{"formula": "amorphous InGaZnO4 (cooled at 270 K/ps)", "case": "O atom (bonded to 1 In and 2 Ga at 1.90 to 2.17 Å), defect-free, quenched sample 5", "xc": "HSE06 on r²SCAN geometries", "remark": "such values missed their lab check; a learned potential made the glass", "quadrupole coupling C_Q of ¹⁷O [MHz]": 3.75}